Calculated properties

With r2SCAN+SOC, we obtain for NaAgGaCl5 [C2/c] a SOC-induced valence-band spin splitting of 0.00 meV, a coefficient α of the SOC-induced valence-band spin splitting of 0.00 eV Å, a spin-orbit-induced spin splitting in the conduction band of 0.00 meV and a conduction band spin splitting parameter αc of 0.00 eV Å. With r2SCAN+SOC, we obtain for RbKIn2O2 [Cm] a SOC-induced valence-band spin splitting of 2 meV and a spin-orbit-induced spin splitting in the conduction band of 5 meV. With r2SCAN+SOC, we obtain for calciolangbeinite-C (K2Ca2(SO4)3) a SOC-induced valence-band spin splitting of 2 meV and a spin-orbit-induced spin splitting in the conduction band of 0.00 meV. Calculations on AgSb2F11 [I4/mcm] with r2SCAN+SOC yield a SOC-induced valence-band spin splitting of 0.00 meV, a coefficient α of the SOC-induced valence-band spin splitting of 0.00 eV Å, a spin-orbit-induced spin splitting in the conduction band of 0.00 meV and a conduction band spin splitting parameter αc of 0.00 eV Å. With r2SCAN+SOC, we obtain for SrAsO3 [P1] a SOC-induced valence-band spin splitting of 6 meV, a spin-orbit-induced spin splitting in the conduction band of 0.00 meV and a conduction band spin splitting parameter αc of 0.06 eV Å. With r2SCAN+SOC, we obtain for K2NaBP2 [C2/m] a SOC-induced valence-band spin splitting of 0.00 meV, a coefficient α of the SOC-induced valence-band spin splitting of 0.00 eV Å, a spin-orbit-induced spin splitting in the conduction band of 0.00 meV and a conduction band spin splitting parameter αc of 0.00 eV Å.